the gas-phase reaction Ru(acac)3 → Ru(acac)2 + acac, acac: acetylacetonato | ωB97M-V//PBE0-D3(BJ) (remark: not checked against measurements) | reaction enthalpy for bond cleavage at 298 K 312.2 kJ mol⁻¹ | G(products) − G(reactants) at 298 K and 1 bar 246 kJ mol⁻¹ | G(products) − G(reactants) at 500 K and 1 bar 198 kJ mol⁻¹ | G(products) − G(reactants) at 700 K and 1 bar 151 kJ mol⁻¹
a-GaZnO (Ga:Zn = 2:1), O atom (neighbours Ga at 1.85 Å (which has 4 O), Ga at 1.87 Å (3 O), Zn at 2.17 Å (6 O); 2.92 Å from the defect) at an O vacancy (charge 0; the missing O was bonded to 2 Ga and 1 Zn; nearest metals Ga at 1.5 Å, Ga at 1.7 Å, Zn at 2.2 Å, Ga at 3.2 Å and Ga at 3.3 Å) | DFT (r2SCAN) (remark: not checked against measurements; a learned potential made the glass; with the core hole its sign may differ) | initial-state O 1s binding energy relative to the average for oxygen in the defect-free film -0.31 eV | initial-state chemical shift of the O 1s XPS binding energy from the same atom's defect-free value -0.32 eV